According to PET-OMAD-S (machine-learned potential), Cu7Tl (Fm-3m) has a lowest Γ-point phonon frequency excluding acoustic modes (imaginary reported as negative) of 76.15 cm^-1.

According to SevenNet-0 (machine-learned potential), Pd3Co2AgIn2 (R3m) has a lowest Γ-point phonon frequency excluding acoustic modes (imaginary reported as negative) of 17.90 cm^-1.

At the PET-OMat-S (machine-learned potential) level, W2CoNiAl4 (P4mm) shows a lowest Γ-point phonon frequency excluding acoustic modes (imaginary reported as negative) of 57.43 cm^-1.

According to SevenNet-l3i5+D3(BJ) (machine-learned potential), C20H14N2O8 (P-1) (at 2 GPa) (remark: doubtful: it relaxed to a cell whose proportions differ from the given one's by over 8%) has a lowest Γ-point phonon frequency excluding acoustic modes (imaginary reported as negative) of 60.65 cm^-1.

At the PET-OMat-S (machine-learned potential) level, SnZn2SeS2 (C2/m) shows a lowest Γ-point phonon frequency excluding acoustic modes (imaginary reported as negative) of -98.89 cm^-1.

At the PBEsol level, bismuth niobate (Cmc21) shows a lowest Γ-point phonon frequency excluding acoustic modes (imaginary reported as negative) of -85.13 cm^-1, an orientationally averaged electronic relative permittivity εr,∞ of 6.645 and a directionally averaged long-wavelength refractive index of 2.578.

According to MACE-MPA-0 (machine-learned potential), Hf2MoCo6Al3 (P4/mmm) (remark: doubtful: it relaxed to a cell whose proportions differ from the given one's by over 8%) has a lowest Γ-point phonon frequency excluding acoustic modes (imaginary reported as negative) of 50.29 cm^-1.

At the SevenNet-0 (machine-learned potential) level, Mn3Ni2IrSi6 (C2/m) shows a lowest Γ-point phonon frequency excluding acoustic modes (imaginary reported as negative) of 50.05 cm^-1.

At the SevenNet-l3i5 (machine-learned potential) level, Co2Fe2Ni3 (Cm) shows a lowest Γ-point phonon frequency excluding acoustic modes (imaginary reported as negative) of 140.3 cm^-1.

At the SevenNet-l3i5 (machine-learned potential) level, Ba4SbBr5 (C2/m) shows a lowest Γ-point phonon frequency excluding acoustic modes (imaginary reported as negative) of -29.54 cm^-1.

At the MACE-MPA-0 (machine-learned potential) level, FeIrO4 (I41md) shows a lowest Γ-point phonon frequency excluding acoustic modes (imaginary reported as negative) of 120.9 cm^-1.

At the PET-OMAD-S (machine-learned potential) level, Al7P2AsSb4 (R3m) shows a lowest Γ-point phonon frequency excluding acoustic modes (imaginary reported as negative) of 31.47 cm^-1.